Compound & Case & Functional & Remark & Result \\
\hline
amorphous In-Ga-Zn oxide (In:Ga:Zn = 10:1:1) & In atom (neighbours O at 2.06, 2.10, 2.12, 2.15, 2.21 and 2.55 Å; nearest metal Zn at 2.92 Å; 7.58 Å from the defect) at an O vacancy holding one H (charge 0; as H on metal; the missing O was bonded to 3 In and 1 Ga; nearest metals Ga at 1.8 Å, In at 2.3 Å, In at 2.5 Å, In at 2.8 Å and In at 3.5 Å) & r2SCAN & a learned potential made the glass; it may ionize in a larger cell; this form is never the stable one in HSE06 & Ns↑ − Ns↓ in the atom's PAW sphere 0.002 electrons; p spin population ρp inside the atom's PAW sphere 0.000 electrons; net spin of d character in the atom's projector augmented-wave sphere 0.000 electrons \\
low-density a-InGaZnO₄ (ρ = 4.75 g/cm³) & In atom (neighbours O at 2.03, 2.08, 2.09 and 2.13 Å; nearest metal Zn at 3.26 Å; 5.42 Å from the defect) at an O vacancy holding one H (charge 0; as H on metal; the missing O was bonded to 2 In, 1 Ga and 1 Zn; nearest metals In at 1.9 Å, In at 2.5 Å, Zn at 2.6 Å, Ga at 2.9 Å and Zn at 3.4 Å) & HSE06 on r2SCAN geometries & a learned potential made the glass; it may ionize in a larger cell; this form is never the stable one in HSE06 & Ns↑ − Ns↓ in the atom's PAW sphere 0.004 electrons; p spin population ρp inside the atom's PAW sphere 0.001 electrons; net spin of d character in the atom's projector augmented-wave sphere 0.000 electrons \\
a-InGaZnO (In:Ga:Zn = 1:2:1) & O atom (neighbours Zn at 1.91 Å (which has 4 O), Ga at 1.94 Å (4 O), Zn at 2.14 Å (5 O), In at 2.15 Å (6 O); 3.27 Å from the defect) at an O vacancy with two H 2.4 and 2.7 Å away (charge +1; as H2; the missing O was bonded to 1 In, 1 Ga and 1 Zn; the metals nearest to the vacant site are Ga at 2.0 Å, Zn at 2.0 Å, In at 2.9 Å, Ga at 3.1 Å and Ga at 3.2 Å) & r2SCAN & a learned potential made the glass; this form is never the stable one in HSE06 & Ns↑ − Ns↓ in the atom's PAW sphere 0.003 electrons; p spin population ρp inside the atom's PAW sphere 0.039 electrons \\
amorphous Ga-Zn oxide (Ga:Zn = 1:5) & Zn atom (neighbours O at 1.95, 1.96 and 1.98 Å; nearest metal Zn at 2.70 Å; 2.43 Å from the defect) at an O vacancy holding one H (charge 0; as H on metal; the missing O was bonded to 4 Zn; nearest metals Zn at 1.8 Å, Zn at 1.9 Å, Zn at 2.1 Å, Zn at 2.4 Å and Zn at 3.6 Å) & r2SCAN & a learned potential made the glass; this form is never the stable one in HSE06 & Ns↑ − Ns↓ in the atom's PAW sphere 0.029 electrons; p spin population ρp inside the atom's PAW sphere 0.035 electrons; net spin of d character in the atom's projector augmented-wave sphere 0.018 electrons \\
amorphous In-Ga-Zn oxide (In:Ga:Zn = 1:1:4) & O atom (neighbours Zn at 1.93 Å (which has 3 O), Zn at 2.04 Å (4 O), Zn at 2.06 Å (5 O), In at 2.09 Å (5 O); 2.81 Å from the defect) at an O vacancy with one H 2.3 Å away (charge 0; as H on metal; the missing O was bonded to 1 In and 3 Zn; the metals nearest to the vacant site are Zn at 1.7 Å, Zn at 1.8 Å, Zn at 1.8 Å, In at 2.3 Å and Ga at 3.6 Å) & r2SCAN & a learned potential made the glass; it may ionize in a larger cell; this form is never the stable one in HSE06 & Ns↑ − Ns↓ in the atom's PAW sphere 0.005 electrons; p spin population ρp inside the atom's PAW sphere 0.053 electrons \\
a-InGaZnO (In:Ga:Zn = 1:1:2) & In atom (neighbours O at 2.07, 2.12, 2.17, 2.20, 2.45 and 2.48 Å; nearest metal Ga at 3.09 Å; 4.79 Å from the defect) at an O vacancy holding one H (charge 0; as H on metal; the missing O was bonded to 2 In and 2 Zn; nearest metals In at 2.0 Å, Zn at 2.1 Å, In at 2.2 Å, Zn at 2.2 Å and Zn at 3.5 Å) & HSE06 on r2SCAN geometries & a learned potential made the glass; this form is never the stable one in HSE06 & Ns↑ − Ns↓ in the atom's PAW sphere 0.002 electrons; p spin population ρp inside the atom's PAW sphere 0.001 electrons; net spin of d character in the atom's projector augmented-wave sphere 0.000 electrons \\
a-InGaZnO (In:Ga:Zn = 1:3:6) & Zn atom (neighbours O at 1.94, 1.97, 1.98, 2.16 and 2.37 Å; nearest metal Zn at 2.91 Å; 4.36 Å from the defect) at an O vacancy holding one H (charge 0; as H on metal; the missing O was bonded to 1 In, 1 Ga and 2 Zn; nearest metals Ga at 1.9 Å, Zn at 2.0 Å, Zn at 2.3 Å, In at 2.8 Å and Ga at 3.6 Å) & HSE06 on r2SCAN geometries & a learned potential made the glass; it may ionize in a larger cell; this form is never the stable one in HSE06 & Ns↑ − Ns↓ in the atom's PAW sphere 0.005 electrons; p spin population ρp inside the atom's PAW sphere 0.005 electrons; net spin of d character in the atom's projector augmented-wave sphere 0.001 electrons \\
amorphous GaZnO_x (Ga/Zn = 1/2) & Ga atom (neighbours O at 1.77, 1.78 and 1.80 Å; nearest metal Zn at 3.19 Å; 2.34 Å from the defect) at an O vacancy (charge +1; the missing O was bonded to 3 Ga and 1 Zn; nearest metals Ga at 1.7 Å, Ga at 1.9 Å, Ga at 2.3 Å, Zn at 2.4 Å and Ga at 3.1 Å) & HSE06 on r2SCAN geometries & a learned potential made the glass; this form is never the stable one in HSE06 & Ns↑ − Ns↓ in the atom's PAW sphere -0.001 electrons; p spin population ρp inside the atom's PAW sphere 0.000 electrons; net spin of d character in the atom's projector augmented-wave sphere 0.003 electrons \\
amorphous GaZnO_x (Ga/Zn = 2/1) & Zn atom (neighbours O at 1.89, 1.98, 2.01 and 2.18 Å; nearest metal Zn at 2.92 Å; 4.2 Å from the defect) at an O vacancy holding one H (charge 0; as H on metal; the missing O was bonded to 2 Ga and 1 Zn; nearest metals Ga at 1.8 Å, Ga at 1.8 Å, Zn at 2.2 Å, Ga at 3.0 Å and Zn at 3.1 Å) & LAK on r2SCAN geometries & a learned potential made the glass; this form is never the stable one in HSE06 & Ns↑ − Ns↓ in the atom's PAW sphere 0.003 electrons; p spin population ρp inside the atom's PAW sphere 0.000 electrons; net spin of d character in the atom's projector augmented-wave sphere 0.004 electrons \\
a-InGaZnO (In:Ga:Zn = 2:1:2) & Zn atom (neighbours O at 1.91, 1.99 and 1.99 Å; H at 1.76 Å; nearest metal In at 2.93 Å; 1.76 Å from the defect) at an O vacancy with one H 3.3 Å away (charge 0; as H on metal; the missing O was bonded to 1 In, 1 Ga and 1 Zn; the metals nearest to the vacant site are In at 1.7 Å, Zn at 2.1 Å, In at 2.2 Å, Ga at 3.4 Å and In at 3.5 Å) & LAK on r2SCAN geometries & a learned potential made the glass; this form is never the stable one in HSE06 & Ns↑ − Ns↓ in the atom's PAW sphere -0.003 electrons; p spin population ρp inside the atom's PAW sphere -0.001 electrons; net spin of d character in the atom's projector augmented-wave sphere 0.010 electrons \\
amorphous InZnO_x (In/Zn = 1/5) & O atom (neighbours Zn at 1.87 Å (which has 3 O), Zn at 1.95 Å (3 O), Zn at 1.98 Å (4 O); 3.16 Å from the defect) at an O vacancy with one H 2.0 Å away (charge 0; as H on metal; the missing O was bonded to 4 Zn; the metals nearest to the vacant site are Zn at 1.9 Å, Zn at 1.9 Å, Zn at 2.3 Å, Zn at 2.4 Å and Zn at 3.4 Å) & LAK on r2SCAN geometries & a learned potential made the glass; it may ionize in a larger cell; this form is never the stable one in HSE06 & Ns↑ − Ns↓ in the atom's PAW sphere 0.008 electrons; p spin population ρp inside the atom's PAW sphere 0.061 electrons \\